Ag2BeSiO4 (space group I-42d)
functional: HSE06
calculated least direct gap: 3.12 eV
calculated band gap with spin-orbit coupling: 3.11 eV

YInN2 (space group P3m1, #156)
functional: r2SCAN
volume: 15.3 Å³/atom

SnO(SO4) (space group P4_122, #91), (100) surface plane
functional: r2SCAN
remark: may be polar
surface energy: 1.23 J/m2

FeAsO4 (space group P3_121, #152), neutral missing O atom (v_O), O-rich
functional: r2SCAN+U
defect formation energy: 2.89 eV

Hg4CdTe5 (space group Ima2)
functional: r2SCAN+rVV10
shear modulus: 8 GPa
Young's modulus: 21 GPa
experimental value: Hg0.8Cd0.2Te (alloy, F-43m): Young's modulus = 48.1 GPa (single crystal, (111) face, Bridgman-grown)

monoclinic WO3 (space group P2_1/c, #14)
functional: r2SCAN, of the electrons alone, at long wavelengths
birefringence: 0.318
refractive index: 2.307
experimental value: size of the birefringence = 0.42 (single crystal, 298 K, maximum birefringence, modified Chaulnes method), refractive index = 2.3

Se2S (space group C2)
functional: HSE06 with spin-orbit coupling
calculated band gap: 2.32 eV

NaSr2Y2Os6Si6 (space group Amm2, #38)
functional: r2SCAN
energy of formation: -0.61 eV/atom

LiTe (space group Pmmn, #59)
functional: r2SCAN+D4
net moment: 0.00 μB/atom

ordered Mg5.75Zn0.25SbAsN2 (space group P4/mmm, #123)
functional: r2SCAN
net moment: 0.00 μB/atom

Mg2As2O7 (space group P21/c)
functional: r2SCAN
energy above competing phases: 26 meV/atom

SiSbH (space group P-3m1, #164)
functional: r2SCAN+D4
calculated band gap: 1.66 eV